Calculated properties

Within r²SCAN+rVV10 + transition-state theory with a kT/h prefactor, near-interface oxygen vacancy in a-Al2O3/a-InGaZnO4 (2.4 Å into the amorphous InGaZnO4 from interface 1, total charge 0, reaction: the O vacancy + H2 → 2 H on its cations) (remark: one path at one site in one model; the H2 is bound to the site; may include a change elsewhere in the stack; not checked against measurements) is found to have a log10(k_rev/s⁻¹) with zero-point energy correction at 125 °C of -6.4 and a log10(k_rev/s⁻¹) with zero-point energy correction at 400 °C of 1.7.
an As dangling bond (backed by one Al, one Ga and one In) near the interface of Al2O3 on As-terminated In0.5Ga0.5As(001) (1.1 Å into the In0.5Ga0.5As from interface 1, the upper As-terminated (001) face of In0.5Ga0.5As against Al2O3, total charge 0, reaction: among the atoms of As• + HF, a step that breaks F-H and forms As-H) was studied in RPBE + transition-state theory with a kT/h prefactor (remark: one path at one site in one model; a more direct path may be much lower; not checked against measurements), where its log10(k_rev/s⁻¹) with zero-point energy correction at 125 °C equals 4.9 and its log10(k_rev/s⁻¹) with zero-point energy correction at 400 °C equals 8.4.
Within HISS + transition-state theory with a kT/h prefactor, a Si dangling bond backed by two O and one Si near the SiO2/Si(001) interface (model 2) (0.9 Å into the amorphous SiO2 from interface 1, total charge 0, reaction: Si-H + HF → Si-F + H2) (remark: one path at one site in one model; not checked against measurements) is found to have a log10(k_rev/s⁻¹) with zero-point energy correction at 125 °C of -23.4 and a log10(k_rev/s⁻¹) with zero-point energy correction at 400 °C of -8.3.
a Si₂O≡Si• centre near the interface of SiO2 on Si0.75Ge0.25(001) pseudomorphically strained to Si (0.7 Å into the Si0.75Ge0.25 from interface 2, total charge 0, reaction: Si-H + HF → Si-F + H2) was studied in HSE06 + transition-state theory with a kT/h prefactor (remark: one path at one site in one model; an end point may not be fully relaxed; the products have a lower arrangement; not checked against measurements), where its log10(k_rev/s⁻¹) with zero-point energy correction at 125 °C equals -5.6 and its log10(k_rev/s⁻¹) with zero-point energy correction at 400 °C equals 2.2.
near-interface oxygen vacancy in a-SiO2/a-InGaZnO4 (3.1 Å into the amorphous InGaZnO4 from interface 2, total charge +1, reaction: H in the O vacancy → the vacancy + H on a nearby anion) was studied in HSE06 + transition-state theory with a kT/h prefactor (remark: one path at one site in one model; the products have a lower arrangement; not checked against measurements), where its log10(k_rev/s⁻¹) with zero-point energy correction at 125 °C equals 6.8 and its log10(k_rev/s⁻¹) with zero-point energy correction at 400 °C equals 9.5.
a Si dangling bond with two Ge back bonds and one O back bond near the interface between a HfO2/SiO2 stack and Si0.75Ge0.25(001) strained to the Si lattice constant (0.4 Å into the Si0.75Ge0.25 from interface 4, the lower (001) face of Si0.75Ge0.25 against SiO2, total charge 0, reaction: among the atoms of Si-Cl + H2O, a step that breaks Si-Cl and forms Si-O, Hf-Cl and Cl-H) was studied in r²SCAN + transition-state theory with a kT/h prefactor (remark: one path at one site in one model; a more direct path may be much lower; not checked against measurements), where its log10(k_rev/s⁻¹) with zero-point energy correction at 125 °C equals -5.6 and its log10(k_rev/s⁻¹) with zero-point energy correction at 400 °C equals 2.2.
near-interface oxygen vacancy in a-HfO2/a-SiO2 (5.5 Å into the amorphous HfO2 from interface 1, total charge +2, reaction: H in the O vacancy + H on a nearby anion → the vacancy + H2) was studied in HSE06 + transition-state theory with a kT/h prefactor (remark: one path at one site in one model; the products have a lower arrangement; not checked against measurements), where its log10(k_rev/s⁻¹) with zero-point energy correction at 125 °C equals 9.1 and its log10(k_rev/s⁻¹) with zero-point energy correction at 400 °C equals 10.9.
Within HISS + transition-state theory with a kT/h prefactor, a regular In–O bond near the amorphous Al2O3/bixbyite In2O3(001) heterojunction (0.6 Å into the bixbyite In2O3 from interface 2, total charge 0, reaction: In-O + H2O → In-OH + H-O) (remark: one path at one site in one model; not checked against measurements) is found to have a log10(k_rev/s⁻¹) with zero-point energy correction at 125 °C of 10.7 and a log10(k_rev/s⁻¹) with zero-point energy correction at 400 °C of 11.8.
Within HSE06 + transition-state theory with a kT/h prefactor, a Si dangling bond (backed by two Si and one O) near the interface of HfO2/SiO2 on Si(001) (0.6 Å into the Si from interface 1, the upper (001) face of Si against SiO2, total charge 0, reaction: Si• + HF → Si-F + H) (remark: one path at one site in one model; the released atom ends up bonded, not free; not checked against measurements) is found to have a log10(k_rev/s⁻¹) with zero-point energy correction at 125 °C of -7.1 and a log10(k_rev/s⁻¹) with zero-point energy correction at 400 °C of 1.3.
a regular Al-O bond near the interface of Al2O3 on Ga-terminated GaAs(001) (1.2 Å into the amorphous Al2O3 from interface 1, the upper cation-terminated (001) face of GaAs against Al2O3, total charge 0, reaction: Al-O + HF → Al-F + H-O) was studied in HSE06 + transition-state theory with a kT/h prefactor (remark: one path at one site in one model; the bonds that change differ from those named; may include a change elsewhere in the stack; not checked against measurements), where its log10(k_rev/s⁻¹) with zero-point energy correction at 125 °C equals -6.3 and its log10(k_rev/s⁻¹) with zero-point energy correction at 400 °C equals 1.8.
near-interface oxygen vacancy in a-HfO2/a-InGaZn4O7 (1.0 Å into the amorphous HfO2 from interface 1, total charge 0, reaction: the O vacancy + H2 → 2 H on its cations) was studied in RPBE + transition-state theory with a kT/h prefactor (remark: one path at one site in one model; not checked against measurements), where its log10(k_rev/s⁻¹) with zero-point energy correction at 125 °C equals -3.7 and its log10(k_rev/s⁻¹) with zero-point energy correction at 400 °C equals 3.3.
an O vacancy near the interface of amorphous HfO2 on amorphous In2O3 (2.4 Å into the amorphous In2O3 from interface 1, total charge 0, reaction: the O vacancy + H2 → 2 H on its cations) was studied in HISS + transition-state theory with a kT/h prefactor (remark: one path at one site in one model; a route with other bond changes is lower; an end point may not be fully relaxed; may include a change elsewhere in the stack; not checked against measurements), where its log10(k_rev/s⁻¹) with zero-point energy correction at 125 °C equals 1.6 and its log10(k_rev/s⁻¹) with zero-point energy correction at 400 °C equals 6.4.
Within r²SCAN + transition-state theory with a kT/h prefactor, a regular Si-Si bond near the interface of Si4O5N2 on Si(001) (0.1 Å into the amorphous Si4O5N2 from interface 2, total charge 0, reaction: Si-Si + HF → Si-F + H-Si) (remark: one path at one site in one model; not checked against measurements) is found to have a log10(k_rev/s⁻¹) with zero-point energy correction at 125 °C of 1.1 and a log10(k_rev/s⁻¹) with zero-point energy correction at 400 °C of 6.1.
Within r²SCAN+rVV10 + transition-state theory with a kT/h prefactor, a near-interface Si dangling-bond defect backed by one N and two C at nitrided SiO<sub>2</sub> on 4H-SiC(11-20) (0.6 Å into the 4H-SiC from interface 1, total charge 0, reaction: Si• + H2O → Si-OH + H) (remark: one path at one site in one model; an end point may not be fully relaxed; more than one step, with one saddle converged; the path dips below its end; not checked against measurements) is found to have a log10(k_rev/s⁻¹) with zero-point energy correction at 125 °C of 1.8 and a log10(k_rev/s⁻¹) with zero-point energy correction at 400 °C of 6.6.
Within r²SCAN + transition-state theory with a kT/h prefactor, an O vacancy near the interface of amorphous HfO2 on amorphous In3GaZn2O8 (1.2 Å into the amorphous HfO2 from interface 2, total charge +2, reaction: H in the O vacancy + H on a nearby anion → the vacancy + H2) (remark: one path at one site in one model; an end point may not be fully relaxed; may include a change elsewhere in the stack; not checked against measurements) is found to have a log10(k_rev/s⁻¹) with zero-point energy correction at 125 °C of 7.6 and a log10(k_rev/s⁻¹) with zero-point energy correction at 400 °C of 10.0.
a Ge dangling bond (backed by three O) near the interface of GeO2 on Ge(001) (3.7 Å into the amorphous GeO2 from interface 2, total charge 0, reaction: Ge-H + H2O → Ge-OH + H2) was studied in RPBE + transition-state theory with a kT/h prefactor (remark: one path at one site in one model; the products have a lower arrangement; not checked against measurements), where its log10(k_rev/s⁻¹) with zero-point energy correction at 125 °C equals -8.3 and its log10(k_rev/s⁻¹) with zero-point energy correction at 400 °C equals 0.6.
Within HSE06 + transition-state theory with a kT/h prefactor, Si DB with Si_2O backbonding near the Al2O3/Si(001) interface (0.6 Å into the Si from interface 1, the upper (001) face of Si against Al2O3, total charge 0, reaction: Si• + NH3 → Si-NH2 + H) (remark: one path at one site in one model; the bonds that change differ from those named; the released atom ends up bonded, not free; not checked against measurements) is found to have a log10(k_rev/s⁻¹) with zero-point energy correction at 125 °C of 10.5 and a log10(k_rev/s⁻¹) with zero-point energy correction at 400 °C of 11.7.